Calculated properties

| Crystal | Symmetry | System | Method | Remark | Result |
|---|---|---|---|---|---|
| Ni | R-3m | neutral H interstitial, 27-atom cell | DFT-r2SCAN | doubtful | total spin magnetic moment of the cell 18.73 μ_B |
| Ga2BiSbO8 | Cmmm | neutral antisite Ga on the Bi sublattice, 48-atom supercell | DFT (LDA) | - | total spin magnetic moment of the cell 0.000 μ_B; highest spin magnetic moment among all atomic sites 0.001 μ_B |
| gallium aluminum nitride GaAl2N3 | C2/m | neutral missing N atom (site 1 of 4), 48-atom supercell | DFT-r2SCAN | - | total spin magnetic moment of the cell 1 μ_B; highest spin magnetic moment among all atomic sites 0.124 μ_B |
| vanadium tungsten oxide V6WO12 | R-3 | neutral antisite W on the vanadium sublattice, 38-atom supercell | r2SCAN+D3(BJ)-ATM | - | total spin magnetic moment of the cell 22.99 μ_B; highest spin magnetic moment among all atomic sites 1.662 μ_B |
| Mg3V2O8 | Cmce | Hf substituting for V, 1 in 4 | DFT-PBEsol | - | total spin magnetic moment of the cell 1 μ_B; highest spin magnetic moment among all atomic sites 0.269 μ_B |
| RhCo3 intermetallic | Pm-3m | Rh-site Au, 1 in every 8 substituted | DFT (LDA) | doubtful | total spin magnetic moment of the cell 41.61 μ_B |
| manganese(II) selenate | Pnma | O-site N (2-fold site), doped with 6.25% nitrogen | PBEsol+U | not the ground state | total spin magnetic moment of the cell 19 μ_B; highest spin magnetic moment among all atomic sites 4.631 μ_B |
| La4Ti3O12 | R-3 | K substituting for La (6-fold site), 1 in 8 | optPBE-vdW | - | total spin magnetic moment of the cell 2.002 μ_B; highest spin magnetic moment among all atomic sites 0.162 μ_B |
| magnesium lead fluoride MgPbF6 | R-3 | Pb-site In, 1 in every 4 substituted | DFT-HSE06 | - | total spin magnetic moment of the cell 1 μ_B |
| Rb2PoBr6 | I4/m | neutral Po vacancy, 36-atom cell | r2SCAN+D3(BJ)-ATM | - | total spin magnetic moment of the cell 4 μ_B; highest spin magnetic moment among all atomic sites 0.662 μ_B |
| LiNiSO4F | P-1 | neutral S-on-Ni antisite (site 1 of 2), 32-atom cell | r2SCAN-L | - | total spin magnetic moment of the cell 0.000 μ_B; highest spin magnetic moment among all atomic sites 1.689 μ_B |
| CrHfCN | Cm | Cr-site vanadium, 1 in every 8 substituted | DFT-PBEsol | doubtful: the moment doesn't fit the electron count, so bands are partly filled on this k-mesh | total spin magnetic moment of the cell 1.137 μ_B; highest spin magnetic moment among all atomic sites 1.847 μ_B |
| scheelite-type scandium orthovanadate | - | vanadium-site Se, 1 in every 8 substituted | DFT-PBEsol | - | total spin magnetic moment of the cell 1 μ_B; highest spin magnetic moment among all atomic sites 0.164 μ_B |
| thallium rhenium chloride Tl2ReCl6 | Fm-3m | Cl-site Te, 1 in every 24 substituted | DFT-r2SCAN | not the ground state | total spin magnetic moment of the cell 11 μ_B; highest spin magnetic moment among all atomic sites 2.014 μ_B |
| beta-gallium monoselenide | P63/mmc | Ga-site vanadium, 1 in every 16 substituted | DFT-PBEsol | - | total spin magnetic moment of the cell 2 μ_B; highest spin magnetic moment among all atomic sites 2.335 μ_B |
| In4Se3S | - | Se-site Sb (site 3 of 3) in a sheet, 1 in every 12 substituted | DFT-r2SCAN | - | total spin magnetic moment of the cell 1 μ_B; highest spin magnetic moment among all atomic sites 0.283 μ_B |
| TiGeN2O | Cc | Ge-site Ga, 1 in every 6 substituted | DFT-r2SCAN | - | total spin magnetic moment of the cell 1 μ_B; highest spin magnetic moment among all atomic sites 0.224 μ_B |
| Ag2ZnSiTe4 | I-4 | Si-site Sb, doped with 20% antimony | DFT-r2SCAN | - | total spin magnetic moment of the cell 1 μ_B; highest spin magnetic moment among all atomic sites 0.115 μ_B |
| copper indium hafnium selenide CuInHfSe4 | Imma | Cu-site Mn, 1 in every 4 substituted | PBEsol+SOC | doubtful: the moment doesn't fit the electron count, so bands are partly filled on this k-mesh | total spin magnetic moment of the cell 5.179 μ_B; highest spin magnetic moment among all atomic sites 4.154 μ_B; maximum absolute site-resolved orbital moment m_orb 0.016 μ_B |
| yttrium bismuth oxide YBiO3 | R3c | O-site Br, doped with 8.33% bromine | DFT-PBEsol | - | total spin magnetic moment of the cell 1 μ_B; highest spin magnetic moment among all atomic sites 0.263 μ_B |
| Ruddlesden-Popper Ba2SnO4 | I4/mmm | Ge substituting for O (next to 1 Sn), 1 in 20 | DFT-PBEsol | - | total spin magnetic moment of the cell 2 μ_B; highest spin magnetic moment among all atomic sites 0.683 μ_B |
| silver chromium titanium sulfide AgCrTiS4 | P2 | Ti-site Ta (site 2 of 2), 1 in every 4 substituted | DFT-PBEsol | - | total spin magnetic moment of the cell 11 μ_B; highest spin magnetic moment among all atomic sites 2.526 μ_B |
| InBiTe | Pnma | Sb substituting for Te, 1 in 8 | r2SCAN+rVV10 | doubtful | total spin magnetic moment of the cell 0.326 μ_B; highest spin magnetic moment among all atomic sites 0.068 μ_B |
| yttrium indium oxide Y3InO6 | R-3 | Y-site Ti, 1 in every 12 substituted | r2SCAN+D3(BJ) | - | total spin magnetic moment of the cell 1 μ_B; highest spin magnetic moment among all atomic sites 0.737 μ_B |
| tin zirconium bromide SnZrBr6 | C2/m | Sn-site In, 1 in every 4 substituted | DFT (LDA) | doubtful: the moment doesn't fit the electron count, so bands are partly filled on this k-mesh | total spin magnetic moment of the cell 0.776 μ_B; highest spin magnetic moment among all atomic sites 0.145 μ_B |
| Al3P2As | P3m1 | neutral As vacancy, 24-atom cell | DFT-r2SCAN | doubtful | total spin magnetic moment of the cell 1 μ_B |
| Co5Ni4 intermetallic | I4/mmm | Co-site Au (next to 8 Co and 4 Ni), 1 in every 15 substituted | DFT-r2SCAN | doubtful | total spin magnetic moment of the cell 34.24 μ_B |
| iron(II) diphosphate | C2/m | neutral missing O atom (site 1 of 3), 33-atom supercell | DFT-PBEsol | - | total spin magnetic moment of the cell 24 μ_B; highest spin magnetic moment among all atomic sites 3.532 μ_B |
| SrFe2OSe2 | Pmmn | S substituting for Se, 1 in 8 | DFT-HSE06 | not the ground state | total spin magnetic moment of the cell 32 μ_B; highest spin magnetic moment among all atomic sites 3.658 μ_B |
| Ir3Rh2 intermetallic | I4/mmm | Rh-site Co, 1 in every 10 substituted | DFT-HSE06 | doubtful | total spin magnetic moment of the cell 3.487 μ_B |
| iron trigallide | P42/mnm | Ga-site Re (3-fold site), 1 in every 24 substituted | DFT (LDA) | doubtful | total spin magnetic moment of the cell 0.222 μ_B; highest spin magnetic moment among all atomic sites 0.046 μ_B |
| La3NTe3 | C2/m | Te-site P (next to 5 La and 1 Te), doped with 8.33% phosphorus | r2SCAN+D3(BJ)-ATM | - | total spin magnetic moment of the cell 1 μ_B; highest spin magnetic moment among all atomic sites 0.373 μ_B |